ordered Sn₀.₁₈₇₅Si₀.₈₁₂₅ (space group Cm, no. 8), As atom occupying a Si lattice site (As_Si) (site 5 of 13), substituted fraction x = 1/26 | LDA (remark: doubtful: it includes the strain energy of another functional's geometry) | substitution energy: 0.39 eV
cubic Laves phase Co₂Nb, Ir atom occupying a Nb lattice site (Ir_Nb), substituted fraction x = 1/8 | OFR2 (remark: doubtful: it includes the strain energy of another functional's geometry) | substitution energy: -0.55 eV
Ga₂Au₂Sb (space group P6₃/mmc, no. 194), (0001)-oriented surface, thickness t = 12.8 Å | HISS+SOC (remark: doubtful) | work function: 4.31 eV
Co₃Hf₂Sc₂ (space group R3̄m, no. 166), (101̄1)-oriented surface, thickness t = 11.2 Å | PBEsol | work function: 3.30 eV
ε-indium monoselenide, Be atom occupying a Se lattice site (Be_Se) (site 2 of 2), substituted fraction x = 1/16 | optB86b-vdW (remark: doubtful) | net spin magnetic moment per cell: 0.194 Bohr magnetons | maximum atom-resolved spin moment: 0.032 Bohr magnetons
ordered Mg₀.₅Cd₀.₅S₀.₅Se₀.₅ (space group P4/mmm, no. 123) | PBEsol | second-order elastic constant C33: 130.4 GPa | second-order elastic constant C44: 36.30 GPa | VRH Poisson's ratio: 0.274 | longitudinal sound velocity vl (polycrystalline): 5.004 km/s | aggregate shear-wave velocity VS: 2.791 km/s | Debye temperature from elastic wave velocities: 340.0 K
MgTi2Pd9 (space group P4/mmm), neutral Ti vacancy, 48-atom cell, from the pure elements | PET-OMat-S (machine-learned potential) | ΔEf: 3.81 eV
TiTl₂Cl₂Br₄ (space group C2/m, no. 12), (0 0 1)-oriented surface, thickness t = 11.7 Å | HISS+SOC | E_vac − E_CBM: 4.52 eV